Calculated properties

At the r²SCAN level, tetragonal AlTlAu$_2$Th in P4/nmm shows an enthalpy of formation of -0.55 eV atom⁻¹.
At the r²SCAN level, monoclinic CaBa$_3$Li$_2$Si$_2$N$_6$ in Cc shows a volume per atom of 16.1 A^3/atom.
At the r²SCAN level, the (0001) face of rhombohedral Pd$_3$Na$_2$RbP$_2$ in R-3m (remark: on (0001), S nearest to Na and Rb, H to P) shows an activation barrier E$_a$ for H$_2$S(ads) dissociation calculated with the r2SCAN functional of 0.04 eV and a DFT-r2SCAN transition-state energy for bond cleavage in H$_2$S of -0.51 eV.
According to r²SCAN, the point defect C$_{\mathrm{i}}$ in hexagonal In$_2$Ni$_3$Ge in P6/mmm has an E$_b$ of one added C atom of -2.69 eV, a change in cell volume induced by one extra carbon atom of 15.1 Å³ and a change in total magnetic moment of the cell on adding one C atom of -3.95 μB.
According to r²SCAN, hexagonal Al$_{14}$Th$_6$Y$_2$KTe$_2$ in P-6m2 has a density of 5.89 g/cm3, a cohesive energy E$_c$ of 4.64 eV atom⁻¹ and a DOS at E$_F$ of 0.37 per eV per atom.
At the HSE level, PtIn2Te2Se2 in P3m1 shows a computed minimum direct band gap of 1.10 eV and a computed band gap with SOC of 0.68 eV.
At the derived from HSE06, and from the study of self-trapping (r2SCAN+rVV10, with the carrier's self-interaction removed), with any spin-orbit correction level, orthorhombic V$_2$TeO$_7$ in Pca2$_1$ shows a computed separation of the self-trapped hole level from the CBM (any SOC correction included in the gap) of 1.59 eV.
At the r2SCAN+rVV10 level, tetragonal GaAuTe$_2$ in I-42d shows a magnetic moment of 0.00 μB per atom.
At the HSE level, triclinic K$_2$Si$_4$O$_9$ in P-1 shows a computed minimum direct band gap of 5.85 eV.
At the r²SCAN level, orthorhombic Ti$_{10}$Si$_5$Te$_2$ in Ccce shows a computed bandgap of 0.00 eV.
According to r²SCAN, hexagonal Ag$_3$NaGe$_2$O$_6$ in P6$_3$/mcm has an enthalpy of formation of -1.26 eV atom⁻¹.
According to r²SCAN, orthorhombic NbZrCs$_3$As$_4$ in P2$_1$2$_1$2$_1$ has a density of 4.09 g/cm3, an E$_{compound}$ − E$_{competing}$ phases of 75 meV/atom and a cohesive energy E$_c$ of 3.58 eV atom⁻¹.
At the HSE level, Si27O52 in C2 shows a computed bandgap of 5.72 eV.
According to r²SCAN, the (010) face of orthorhombic IrGe in Pnma has a surface energy σ of 1.72 J m-2.
At the r²SCAN level, rhombohedral Co$_4$Fe$_5$Si in R-3m shows a shear modulus of 122 GPa and an E of 308 GPa.
At the HSE level, cubic Y$_2$NH$_3$ in Pn-3m shows a computed minimum direct band gap of 1.59 eV and a computed band gap with SOC of 0.88 eV.
According to r²SCAN, triclinic V$_4$NbPa$_3$ThSi$_3$O$_{28}$ in P1 has a shear modulus of 24 GPa and an E of 65 GPa.
At the HSE level, monoclinic ZrHfCa$_2$O$_6$ in P2$_1$/c shows a magnetic moment of 0.00 μB per atom.
According to r2SCAN+U, monoclinic V$_4$Cu$_2$O$_9$ in C2/c has a bulk elastic modulus of 120 GPa.
According to r²SCAN, tetragonal Fe$_3$B in I-4 has a maximum atomic magnetic moment μ$_{max}$ of 2.65 μB, a saturation magnetic polarisation J$_s$ of 2.15 T, a magnitude of the spin polarisation of the Fermi-level density of states of 33 % and an energy by which FM order is favored over the best competing order of 127 meV per magnetic atom. As measured, it has a saturation magnetisation of 1.62 T (tetragonal, 298 K).
According to r²SCAN, orthorhombic VNbO$_5$ in Pnma has a density of 3.22 g/cm3, an E$_{compound}$ − E$_{competing}$ phases of -41 meV/atom and a cohesive energy E$_c$ of 6.31 eV atom⁻¹.
According to r²SCAN, the point defect O$_{\mathrm{i}}$ in tetragonal Zr$_2$Sb in I4/mmm has a change in total magnetic moment of the cell on adding one O atom of 0.00 μB.
At the r²SCAN level, orthorhombic Ga$_3$Ir$_2$Ba$_3$ in Cmcm shows a magnetic moment of 0.00 μB per atom.
According to RPBE, the (001) face of tetragonal Co$_4$Fe$_3$Ge in P4/mmm (slab: large) has a RPBE adsorption energy of N of -0.54 eV.